Simulation summary

Q: What does MS2 give for Fe1 Zn6 in #225 (in the ferromagnetic phase) (remark: doubtful)?
A: The spin polarisation near the Fermi level is 17.30 %.

Q: What does r2SCAN-L give for Pt3 Ti2 W1 in #156 (P = 6 GPa)?
A: The spin polarisation near the Fermi level is -0.95 % and the largest spin moment on one atom is 0.422 μB.